| formula | space group | case | method | result |
|---|---|---|---|---|
| HgBeTe2 | Pna2_1, no. 33 | - | HSE | electronic permittivity 8.60; refractive index 2.93; birefringence 0.114; reflectance below the gap 0.241; electronic polarisability 19.0 Å³ per formula unit |
| Ba$_{3}$CaS$_{4}$ | Cmmm | - | r2SCAN+rVV10 | calculated band gap 2.4 eV |
| chalcopyrite CuGaTe$_{2}$ | - | holes | HSE06 + spin-orbit coupling | Seebeck coefficient at 300 K (doping 1e+18 per cm³) 420 μV/K; Seebeck coefficient at 300 K (doping 1e+19 per cm³) 231 μV/K; Seebeck coefficient at 300 K (doping 1e+20 per cm³) 86 μV/K; Seebeck coefficient at 300 K (doping 1e+21 per cm³) 28 μV/K |
| CuMnTe4O10 | P42/nbc | at 300 K | r2SCAN+U | lattice thermal conductivity 1.6 W/(m K); isotopically pure lattice thermal conductivity 1.6 W/(m K); lattice thermal conductivity in 100 nm grains 1.3 W/(m K); lattice thermal diffusivity 0.74 mm²/s; isochoric heat capacity 2.11 MJ/(m³ K); heat capacity weighted anharmonic linewidth percent of frequency 3.7 |
| InSeTeY | R3m | at a temperature of 300 K | r2SCAN+rVV10 | frequency below which heat is carried in 100 nm grains (50%) 37 cm-1; frequency below which heat is carried in 100 nm grains (90%) 156 cm-1 |
| Ho$_{2}$Se$_{3}$ | Fddd | - | r2SCAN+rVV10 and r2SCAN | hole Frohlich coupling 1.67; hole polaron binding 43 meV; hole polaron mass 0.96 m_e; mean longitudinal polar phonon 25 meV |
| Na2Ca3B5O8(SO4)2(OH)2Cl | C2/c | - | r²SCAN | rms displacement at 298 K (O, a) 0.100 Å; rms displacement at 298 K (O, b) 0.108 Å; rms displacement at 298 K (O, c) 0.110 Å |
| MgS | R3m | - | r²SCAN | mean phonon frequency (Mg) 260 cm-1; mean phonon frequency (S) 238 cm-1 |
| Ag$_{2}$CdGeS$_{4}$ | Pna2$_{1}$ | - | r²SCAN | highest phonon frequency 399 cm-1; highest longitudinal phonon frequency at gamma 399 cm-1; mean phonon frequency 180 cm-1; Debye temperature of the mean phonon frequency 345 K; widest phonon gap 56 cm-1; zero point energy 33.5 meV/atom |
| SrCaS6 | C2 | holes | r2SCAN + spin-orbit coupling | highest power factor over relaxation time (300 K) 3.6 ×10¹⁰ W/(m K² s); highest power factor over relaxation time (600 K) 9.9 ×10¹⁰ W/(m K² s); highest power factor over relaxation time (900 K) 17 ×10¹⁰ W/(m K² s) |
| massicot (OPb) | - | - | r2SCAN+rVV10 | isochoric specific heat at 298 K 0.198 J/(g K) |
| O$_{5}$TaV | P4/n | - | r²SCAN | highest polar longitudinal frequency 1028 cm-1 |